Crystal; Space group; Case; Theory; Remark; Isotropic ¹⁷O hyperfine coupling a [MHz]; Axial ¹⁷O hyperfine coupling b (A∥ = a + 2b) [MHz]; Quadrupole coupling eQVzz/h of ¹⁷O [MHz]; Net spin on the atom (in its Voronoi cell) [electrons]
rutile germanium dioxide; P4_2/mnm, tetragonal; Mn atom occupying a Ge lattice site (Mn_Ge), charge 0, spin 3/2, about D2h symmetry, nucleus: O with 2 Ge at 1.88 Å and 1 Mn at 1.91 Å, 1.91 Å from the atom with the most spin, mean of 2 alike; PBEsol on HSE06 geometries; -; 1.74; 1.87; 7.61; 0.025
monoclinic hafnium oxide; -; vacancy–Ba complex (Va_O–Ba_Hf), charge -1, spin 1/2, on the O site with 3 Hf at a mean 2.08 Å, about C1 symmetry, nucleus: O with 4 Hf at 2.17 to 2.27 Å, 2.19 Å from the atom with the most spin; PBEsol on HSE06 geometries; -; -22.1; -5.49; 0.50; 0.093
beta-gallium oxide; C2/m, monoclinic; O–In complex (O_i–In_Ga), charge -1, spin 1/2, on the Ga site with 6 O at a mean 2.00 Å, about C1 symmetry, nucleus: O with 2 Ga at 2.02 to 2.10 Å, 2 O at 2.15 to 2.16 Å and 1 In at 2.29 Å, part of the defect and with the most spin; DD-PBE0 on HSE06 geometries; this charge is never the stable one; -37.9; -113; -10.1; 0.678
low quartz (silica); -; Cu–C complex (Cu_i–C_O), charge +2, spin 1/2, about C1 symmetry, nucleus: O with 2 Si at 1.58 to 1.64 Å, 2.81 Å from the atom with the most spin; PBEsol on HSE06 geometries; may be spin-contaminated; -6.49; -7.72; -4.89; 0.045